Simulation summary

MgGa2Se4 (No. 111) / PBEsol / elastic stiffness c33: 50.51 GPa / elastic stiffness c44: 21.99 GPa / ν_VRH: 0.292 / polycrystalline P-wave velocity: 3.813 km s⁻¹ / v_t (polycrystal): 2.067 km s⁻¹ / elastic Debye temperature θ_D: 235.4 K
TiRuAl2 (No. 216) / SCAN+rVV10 / E_f: -0.68 eV/atom
BS (No. 42) / HSE06+BSE / binding energy E_b of the lowest-energy direct exciton: 0.362 eV / lowest bright exciton energy: 3.799 eV / refractive index n at 589 nm with electron-hole interaction: 2.617
Na6OSe2 (No. 164) / PBEsol / lowest optical-branch frequency at the BZ center (negative for an imaginary mode): -58.51 cm-1 / average electronic part of the relative permittivity: 4.499 / polarization-averaged long-wavelength refractive index: 2.121 / n_e − n_o: 0.012
AgAuAl2O4 (P-6m2) / r2SCAN (remark: without LO-TO splitting) / maximum zone-center phonon frequency (no LO-TO splitting): 801 cm-1
Ca2CuS3 (Immm) / r2SCAN / E_f: -1.61 eV/atom
ZrNiCuSi2 (No. 119) / r2SCAN / unit-cell edge length a: 3.739 Å / c-axis length: 9.914 Å / D_calc: 6.461 g/cc / mean nearest-neighbour (NN) spacing: 2.409 Å
Ir4P4Te3S (No. 146), (0001) in-plane biaxial strain of +3% / PBEsol (remark: without LO-TO splitting) / maximum zone-center phonon frequency (no LO-TO splitting): 383 cm-1
SrLaPt4 (No. 12) / HISS / mean atomic volume: 23.2 Å³ per atom
LaGaSe2 (Pmn21) / RS-DDH+SOC / calculated min. direct gap: 2.030 eV
CuAuCdGeS3Te (No. 1) / HSE06 (remark: doubtful: it includes the strain energy of another functional's geometry) / E_f: -0.32 eV/atom
Rb3WO3F3 (No. 146) / DD-RSH-CAM / calculated bandgap: 9.03 eV
TiNbSnC (No. 187) / LDA / mean atomic volume: 14.8 Å³ per atom
Rb2TeS2 (No. 36), (001) in-plane biaxial strain of +2% / PBEsol (remark: without LO-TO splitting) / maximum zone-center phonon frequency (no LO-TO splitting): 315 cm-1
MoGa (No. 63) / LDA (remark: doubtful: it includes the strain energy of another functional's geometry) / E_f: 0.02 eV/atom
CoCN2 (No. 194) / PBEsol / mean atomic volume: 8.6 Å³ per atom